Task: estimate the r2SCAN meta-GGA result for CuPdC (space group P3̄).
Answer: cell volume per atom 12.0 A^3/atom

Task: estimate the r2SCAN+rVV10 result for ordered Ta₀.₅Nb₀.₅Sb (space group I4/mmm).
Answer: cell volume per atom 22.7 A^3/atom

Task: estimate the r2SCAN+rVV10 result for ZrSbAs (space group Pnnm).
Answer: net magnetization 0.00 Bohr magnetons per atom

Task: estimate the r2SCAN meta-GGA result for ZrMnSb (space group F-43m).
Answer: calculated density 7.04 g/cm^3, energy above the convex hull of competing phases 243 meV/atom, cohesive energy 4.12 eV per atom and density of states at the Fermi level 0.72 per eV per atom

Q: What does r2SCAN meta-GGA give for InAgS₂ (space group P3m1)?
A: The formation energy is -0.55 eV per atom.

Q: What does r2SCAN meta-GGA give for CuVSi₂ (space group C2)?
A: The calculated density is 5.77 g/cm^3, the energy above the convex hull of competing phases is 38 meV/atom, the cohesive energy is 4.79 eV per atom and the density of states at the Fermi level is 0.47 per eV per atom.

Q: What does r2SCAN+rVV10 give for Mn₇As₃ (space group C2/m)?
A: The maximum local magnetic moment is 3.71 μB, the saturation magnetic polarisation J_s is 0.21 T, the absolute spin polarisation at the Fermi level is 8 % and the energy change from FM to the most stable non-FM ordering is -173 meV per magnetic atom.

Task: estimate the r2SCAN meta-GGA result for K₃CS₃Cl (space group R3̄c).
Answer: K_0 17 GPa

Task: estimate the r2SCAN meta-GGA result for Y2CoVN4 (space group P21/c).
Answer: maximum local magnetic moment 1.86 μB, saturation magnetic polarisation J_s 0.24 T, absolute spin polarisation at the Fermi level 66 % and energy change from FM to the most stable non-FM ordering 25 meV per magnetic atom

Q: What does r2SCAN meta-GGA give for ScSiH (space group Cmcm)?
A: The formation energy is -0.64 eV per atom.

Task: estimate the GGA-PBEsol result for NiCaN (102) (space group P4₂/mmc) (non-spin-polarized).
Answer: vacuum work function 3.40 eV

Q: What does rev-vdW-DF2 give for Sb2Po2Se (space group R-3m)?
A: The calculated bandgap energy is 0.00 eV.

Task: estimate the r2SCAN meta-GGA result for Fe6CoRh4Ga (space group P2/m).
Answer: formation energy -0.28 eV per atom

Task: estimate the r2SCAN meta-GGA result for MoTaC (space group P4/nmm).
Answer: calculated density 12.56 g/cm^3, cohesive energy 7.55 eV per atom and density of states at the Fermi level 0.226 per eV per atom

Q: What does r2SCAN meta-GGA give for PbNiHo (space group F4̄3m) (remark: 4f moments left out)?
A: The net magnetization is 0.00 Bohr magnetons per atom.

Task: estimate the r2SCAN meta-GGA result for hollandite Cr₄KO₈.
Answer: formation energy -2.27 eV per atom

Task: estimate the r2SCAN meta-GGA result for MoTa₂C₂ (space group Immm).
Answer: cell volume per atom 12.4 A^3/atom

Task: estimate the r2SCAN meta-GGA result for Pt₆VTa (space group P4/mmm).
Answer: G 116 GPa and Young's modulus 304 GPa

Task: estimate the r2SCAN+rVV10 result for GeSb₂Se₅ (space group C2/m).
Answer: calculated density 5.17 g/cm^3, energy above the convex hull of competing phases 20 meV/atom and cohesive energy 3.17 eV per atom

Task: estimate the r2SCAN+rVV10 result for SnOHBr (space group P4₂/nmc).
Answer: cell volume per atom 22.4 A^3/atom

Measurements on NbCo2 (MgCu2 type, Fd-3m) find a band gap of 0 eV (a metal, no gap).
Task: estimate the r2SCAN+DMFT at 600 K with a fixed double counting, paramagnetic result for NbCo2 (space group I4/mmm) (double counting: fixed, bands: r2scan, kelvin: 600).
Answer: energy gap from paramagnetic DMFT 0.0 eV, largest long-time local moment (z component, paramagnetic DMFT) 0.65 μB and maximum DMFT instantaneous local moment √⟨m_z²⟩ 1.72 μB

Q: What does HSE06 hybrid DFT give for TcBaO₃ (space group P6₃mc)?
A: The calculated bandgap energy is 2.64 eV.

Q: What does r2SCAN meta-GGA give for Mn4Fe5 (space group I4/mmm)?
A: The formation energy is 0.12 eV per atom.

Task: estimate the r2SCAN+U result for CuHgO2 (space group C2/m).
Answer: calculated bandgap energy 1.41 eV